tetragonal Mg2Rh5ZnB2 [No. 127] | r2SCAN | mean atoms-in-molecules (AIM) basin volume for Mg: 5.3 Å3 | mean atoms-in-molecules (AIM) basin volume for Rh: 18.1 Å3 | mean atoms-in-molecules (AIM) basin volume for Zn: 11.2 Å3 | mean atoms-in-molecules (AIM) basin volume for B: 7.2 Å3
In5AtBr4 [C2/m] | r2SCAN+rVV10 | mean atoms-in-molecules (AIM) basin volume for In: 29.0 Å3 | mean atoms-in-molecules (AIM) basin volume for At: 50.0 Å3 | mean atoms-in-molecules (AIM) basin volume for Br: 35.7 Å3
tetragonal ScNi4Ge2 [No. 136] | r2SCAN | mean atoms-in-molecules (AIM) basin volume for Sc: 11.0 Å3 | mean atoms-in-molecules (AIM) basin volume for Ni: 12.3 Å3 | mean atoms-in-molecules (AIM) basin volume for Ge: 16.0 Å3
rhombohedral Ba3MnPuS6 [No. 167] | r2SCAN+rVV10 | mean atoms-in-molecules (AIM) basin volume for Ba: 26.0 Å3 | mean atoms-in-molecules (AIM) basin volume for Mn: 10.9 Å3 | mean atoms-in-molecules (AIM) basin volume for Pu: 20.6 Å3 | mean atoms-in-molecules (AIM) basin volume for S: 29.0 Å3